First-principles data

formula  symmetry  case  functional  result
tetragonal Ti$_{2}$TaNbC$_{4}$  I4/mmm, No. 139  $\mathrm{V_{Ti}}^{×}$, 32 atoms per supercell  r²SCAN+SOC  mean density of states in a window of roughly ±0.4 eV centred on E$_{F}$ 0.258 states/eV per atom
(010) monoclinic Cd$_{3}$HgS$_{3}$Se surface  Cm, No. 8  film 10.4 angstroms in thickness  vdW-DF2  calculated smallest valence-to-conduction band gap at the same k-point 1.131 eV